Computed values

compound, case, theory, remark, result
gas-phase dissociative ionization e⁻ + MoCl4(PMe3)2 → MoCl3(PMe3)2 + Cl⁺ + 2 e⁻, -, PBE0-D3(BJ)//ωB97X-D3(BJ), not checked against measurements, thermochemical onset at 0 K 16.17 eV
single substitutional Cu impurity in the surface plane of W(110), -, rev-vdW-DF2, this method missed its lab check on pure metals, "E_sub (Cu replacing W, solid Cu and W as references) 0.37 eV; segregation energy E_seg with respect to the same type of site at a depth of 4.4 Å (negative if this site is favoured) -1.10 eV"
gas-phase reaction Zn(NEtMe)2 + NH3 → Zn(NH2)(NEtMe) + HNEtMe, -, ωB97M(2)//PBE0-D3(BJ), not checked against measurements, enthalpy change of the reaction at 298 K -0.8 kJ/mol
"thermal atomic layer deposition of Rh on Rh(111) using RhH(CO)₄, O₂ and CH₃OH, pulsed in that order", "doses: 10 Pa for 2 s then 100 Pa for 10 s then 100 Pa for 10 s, with 5 s purges", a mean-field microkinetic model on rev-vdW-DF2 (worse than guessing on published processes), "this model missed its lab check; the model has no sink for the precursor's carbon, so any that stays limits growth; no sign that the precursor is stable; the precursor may go on decomposing, so the real window may end far lower; the film may be impure", "maximum deposition temperature within the ALD window, scanned from 50 to 400 °C 50 °C"
clean GaN(11-20) surface, "neutral Ge atom on Ga's site, 1.14 nm² surface cell", HSE06-D3(BJ)//r2SCAN+rVV10, "r2SCAN+rVV10 missed its lab check; the reference has a trapped carrier, so it depends on that one's depth", "segregation energy from the fifth atomic layer to the top atomic layer (negative if favourable) -1.46 eV; segregation energy from the fifth atomic layer to the second atomic layer (negative if favourable) -0.68 eV; seg. energy (5th → 3rd atomic plane, negative if the 3rd is preferred) -0.44 eV; segregation energy from the fifth atomic layer to the fourth atomic layer (negative if favourable) -0.17 eV"
an isolated pair of neutral Sc and Hf atoms, "lowest electronic state found, relative to the separate atoms", scalar-relativistic CCSD(T), "not checked against measurements; lacks spin-orbit coupling, which matters here", potential energy of interaction with the atoms 1.1 Å apart 87.53 eV; potential energy of interaction with the atoms 1.2 Å apart 56.85 eV; potential energy of interaction with the atoms 1.3 Å apart 36.90 eV; potential energy of interaction with the atoms 1.4 Å apart 23.72 eV; potential energy of interaction with the atoms 1.5 Å apart 14.91 eV; potential energy of interaction with the atoms 1.6 Å apart 9.078 eV
wet-etch step in which HF in water breaks the Si-C bond of the SiC or SiCO model cluster Si(OH)₃-C(SiH₃)₃, "3 added explicit waters, c(etchant) = 1 mol/L, along the associative path", ωB97M-V/SMD//B3LYP-D4, "this method missed its lab check; rough, as its top isn't a saddle", "effective activation Gibbs energy at 25 °C (maximum rise above the lowest preceding minimum, reactants included) 108.6 kJ/mol; log₁₀(k_TST/s⁻¹) per bond (25 °C, [etchant] = 1 M) -6.2; log_10 of the per-bond second-order Eyring rate constant (M⁻¹ s⁻¹) at 25 °C in the dilute limit -6.2"
amorphous In-Ga-Zn oxide (In:Ga:Zn = 2:1:2), "Zn atom (with a share of the trapped electrons; neighbours O at 1.97, 1.99 and 2.43 Å; nearest metal Zn at 2.42 Å; 3.52 Å from the defect) at interstitial H (charge -1; as a hydroxyl; nearest metals Zn at 2.6 Å, In at 2.7 Å, In at 2.7 Å, In at 2.8 Å and Zn at 3.0 Å)", r2SCAN ΔSCF, "not checked against measurements; a learned potential made the glass; metals trap two of the electrons, and in HSE06 such forms are almost never as stable as charge +1; includes a lasting rearrangement of the glass; without the cell's charged background, about 0.2 eV higher per unit of positive charge", ΔE_B(Zn 2p) with respect to the pristine-film Zn average 0.27 eV